DFT results

F-decorated O vacancy near the interface of amorphous Al2O3 on amorphous SiO2, 5.2 Å deep in a-Al2O3, measured from interface 1 | r²SCAN (remark: one site in one model; not checked against measurements) | Eb (positive if bound) vs. interstitial F 5.1 Å into amorphous Al2O3, EF at the conduction band minimum of amorphous Al2O3 -0.39 eV